First-principles data

5-layer stack of BN in Ab Bc Ab Bc Ab stacking, anion positions in capital letters, lowest atomic plane first | r²SCAN+rVV10 (remark: not checked against measurements) | conduction band edge at M with respect to the vacuum level above the slab: -1.174 eV | layer-resolved CBM weight (layer 1, numbered bottom to top): 4 % | layer-resolved CBM weight (layer 2, numbered bottom to top): 31 % | layer-resolved CBM weight (layer 3, numbered bottom to top): 30 % | layer-resolved CBM weight (layer 4, numbered bottom to top): 31 % | layer-resolved CBM weight (layer 5, numbered bottom to top): 4 %
a 5-layer stack of MoS2 in AbA CaC AbA BaB AcA stacking, sites lettered from the bottom, anions in capitals | rev-vdW-DF2 with spin-orbit coupling (remark: not checked against measurements) | CBM energy at 0.53 of the distance from Γ to K, referenced to the top-surface vacuum level: -4.680 eV | layer-resolved CBM weight (layer 1, numbered bottom to top): 12 % | layer-resolved CBM weight (layer 2, numbered bottom to top): 39 % | layer-resolved CBM weight (layer 3, numbered bottom to top): 31 % | layer-resolved CBM weight (layer 4, numbered bottom to top): 14 % | layer-resolved CBM weight (layer 5, numbered bottom to top): 3 %
a 5-layer stack of WSe2 in AbA CaC AcA CbC BcB stacking, sites lettered from the bottom, anions in capitals | rev-vdW-DF2 with spin-orbit coupling (remark: not checked against measurements) | CBM energy at 0.56 of the distance from Γ to K, referenced to the top-surface vacuum level: -4.127 eV | layer-resolved CBM weight (layer 1, numbered bottom to top): 2 % | layer-resolved CBM weight (layer 2, numbered bottom to top): 15 % | layer-resolved CBM weight (layer 3, numbered bottom to top): 48 % | layer-resolved CBM weight (layer 4, numbered bottom to top): 29 % | layer-resolved CBM weight (layer 5, numbered bottom to top): 6 %
5-layer stack of WS2 in AbA CaC BcB AbA BaB stacking, anion positions in capital letters, lowest atomic plane first | r²SCAN+rVV10 (remark: not checked against measurements) | CBM energy at 0.53 of the distance from Γ to K, referenced to the top-surface vacuum level: -4.034 eV | layer-resolved CBM weight (layer 1, numbered bottom to top): 1 % | layer-resolved CBM weight (layer 2, numbered bottom to top): 7 % | layer-resolved CBM weight (layer 3, numbered bottom to top): 23 % | layer-resolved CBM weight (layer 4, numbered bottom to top): 44 % | layer-resolved CBM weight (layer 5, numbered bottom to top): 24 %